Calculated properties

Q: What does DFT (PBE) give for HoFeAl [Amm2]?
A: The unit cell dimension a is 8.672 Å, the unit cell dimension b is 5.374 Å and the c lattice constant is 9.179 Å.

Q: What does DFT (PBEsol) give for NbCo2Mo [P4mm]?
A: The density is 9.593 g/cm3, the average nearest-neighbor distance ⟨dNN⟩ is 2.490 Å, the unit cell dimension a is 3.088 Å, the c lattice constant is 5.569 Å and the Co-site bond distance averaged over the first neighbor shell is 2.662 Å.

Task: estimate the DFT (PBE) result for orthorhombic W-Ta-Ir-Co compound WTaIr2Co4 [Amm2] (remark: doubtful: it includes the strain energy of another functional's geometry).
Answer: formation energy -0.2 eV per atom

Q: What does r2SCAN meta-GGA give for monoclinic magnesium zinc oxide (MgZnO2) [Cm] (-1.2% axial strain in the [010] direction) (remark: doubtful)?
A: The orientationally averaged effective hole mass (harmonic average) is 0.995 m0.

Task: estimate the HSE06@PBE result for trigonal tin bismuth telluride (SnBi4Te7) [P-3m1] (ε_biax = +1.5% in the (0001) plane) (remark: doubtful: the step to a band edge, which was taken from another method's bands, may not hold here).
Answer: calculated band-gap energy 0.5 eV

Task: estimate the DFT-LDA result for orthorhombic titanium niobium nitride (Ti2NbN3) [Pmmm].
Answer: D(E) averaged from about 0.4 eV below to about 0.4 eV above EF 0.441 states/eV per atom

Task: estimate the r2SCAN meta-GGA result for monoclinic tungsten chromium boride (WCrB8) [C2/m] (ε_biax = -4.5% in the (100) plane).
Answer: calculated band-gap energy 0.0 eV

Task: estimate the SevenNet-0 (machine-learned potential) result for monoclinic magnesium zinc oxide (MgZn2O3) [Cm] (ε_biax = -1.2% in the (100) plane).
Answer: E(ε) − E(0) 1.954 meV atom⁻¹ and average in-plane stress (σxx + σyy)/2 (tensile > 0) -2.115 GPa

Q: What does DFT (PBEsol) give for CoNi2Cu2 [R3m] (at 15 GPa)?
A: The unit cell dimension a is 2.417 Å, the c lattice constant is 29.83 Å, the density is 10.02 g/cm3, the average nearest-neighbor distance ⟨dNN⟩ is 2.401 Å, the distance from cobalt to the closest atom in its first coordination shell is 2.377 Å and the maximum first-shell bond length around cobalt is 2.459 Å.

Q: What does HSE06@PBE give for monoclinic Al3B4N7 [Cm] (pressurized to 4 GPa)?
A: The calculated direct band gap is 4.401 eV.

Task: estimate the WC result for tetragonal tantalum niobium carbide (TaNbC2) [P4/mmm].
Answer: D(E) averaged from about 0.2 eV below to about 0.2 eV above EF 0.340 states/eV per atom and avg. Fermi velocity vF 8.503 10⁵ m/s

Task: estimate the DFT-LDA result for hexagonal manganese telluride (MnTe) [P6_3/mmc] (pressurized to 6 GPa) (remark: doubtful).
Answer: D(E) averaged from about 0.2 eV below to about 0.2 eV above EF 0.461 states/eV per atom